Q: What does HSE06 give for Ba5SrLa2In8 (No. 139) (-1% biaxial strain in the (100) plane)?
A: The calculated Eg is 0.00 eV.

Experimentally, unstrained NiO (Fm-3m) has a band gap of 3.55 eV (dip-coated, fired at 400 C).
Task: estimate the HSEsol result for NiO (No. 225) (+1.6% biaxial strain in the (001) plane) (remark: not the ground state).
Answer: calculated Eg 2.73 eV

Q: What does SCAN0 give for KGaS2 (No. 122)?
A: The calculated Eg is 4.71 eV.

Q: What does PBEsol give for ZnAl2O4 (No. 141) (on the lattice of ZnV2O4)?
A: The calculated Eg is 3.39 eV.

Q: What does HSE06 give for Ba2UMnO6 (No. 225)?
A: The calculated Eg is 1.79 eV.

Q: What does HSE06 give for PtSe2O8 (No. 12) (on the lattice of PtS2O8)?
A: The calculated Eg is 3.60 eV.

Q: What does GW (G0W0@PBEsol) give for Sn2SeTe (Pmn21)?
A: The calculated Eg is 0.66 eV.

Q: What does HISS give for CaInSn (No. 194)?
A: The calculated Eg is 0.00 eV.

Task: estimate the HSE06 result for BaSrTiSe4 (No. 11).
Answer: calculated Eg 2.65 eV

Q: What does PBEsol give for Co4Al3Si (No. 123)?
A: The calculated Eg is 0.00 eV.

Task: estimate the RS-DDH result for Sr4ZnCdSi4O2S12 (P-4) (+3% uniaxial strain along [100]).
Answer: calculated Eg 4.91 eV

Q: What does PBEsol0 give for Ag2HgSnSTe3 (No. 8) (-1.6% biaxial strain in the (010) plane) (remark: doubtful)?
A: The calculated Eg is 0.84 eV.

Q: What does TASK give for MgCu2SiSSe3 (No. 1) (P1 order with 50% unlike pairs)?
A: The calculated Eg is 1.96 eV.

Q: What does AM05+SOC give for WCoPt2 (P4/mmm) (remark: not the ground state)?
A: The calculated Eg is 0.00 eV.

Task: estimate the PBEsol result for Y4In3GaO12 (No. 2).
Answer: calculated Eg 2.87 eV

Q: What does LDA (VWN) give for VCoNiSi3 (No. 160) (remark: doubtful: the gap is so narrow that the bands may be crossed or inverted)?
A: The calculated Eg is 0.05 eV.

Q: What does PBEsol give for Ca2ScAgS4 (P2/m) (+2.4% uniaxial strain along [100], other dimensions held)?
A: The calculated Eg is 0.29 eV.

Task: estimate the HSE06 result for Cs3KAg2P2 (No. 6).
Answer: calculated Eg 1.59 eV

Task: estimate the AM05 result for In4AlP3As2 (I-4m2) (on the lattice of In4AlP3Sb2) (remark: doubtful: the gap is so narrow that the bands may be crossed or inverted).
Answer: calculated Eg 0.09 eV

Task: estimate the GAM result for FeCdGa5 (No. 40).
Answer: calculated Eg 0.00 eV

When Bi2GeO5 (orthorhombic, Cmc21) is measured, the optical gap is 3.35 eV (powder, nanostructure, from absorption edge near 370 nm, nanosheet microflowers, UV-vis diffuse reflectance).
Task: estimate the BLYP result for Bi2GeO5 (No. 36) (-2.4% uniaxial strain along [010]).
Answer: calculated Eg 2.60 eV

Q: What does PBEsol give for MnPtFeSn (F-43m) (at 4 GPa)?
A: The calculated Eg is 0.00 eV.

Task: estimate the TM result for SbP (C2/m) (at 0.5 GPa).
Answer: calculated Eg 0.00 eV

Q: What does LDA give for Na2MgSnS4 (No. 121)?
A: The calculated Eg is 2.11 eV.

Task: estimate the HSE06 result for SrCa2In4O9 (R32).
Answer: calculated Eg 3.06 eV

Task: estimate the PBEsol+DMFT result for MgTaCo2 (No. 225) (on the lattice of MgTaIr2).
Answer: calculated Eg 0.00 eV

Q: What does HSE06 give for Ga3Al5N7P (No. 156) (+0.75% shear strain between [1-100] and [0001])?
A: The calculated Eg is 0.00 eV.

Q: What does r2SCAN give for AuInSnTe4 (No. 82)?
A: The calculated Eg is 0.50 eV.

Q: What does r2SCAN+rVV10 give for SnIn4Te7 (P-3m1)?
A: The calculated Eg is 0.00 eV.

Q: What does HSE06 give for Ru4Si3Ge (No. 146) (-1.2% uniaxial strain along [1-100])?
A: The calculated Eg is 0.66 eV.

Task: estimate the TM result for CaMgCu2Al2 (No. 164).
Answer: calculated Eg 0.00 eV

Task: estimate the PBEsol result for W2CoPt9 (No. 123).
Answer: calculated Eg 0.00 eV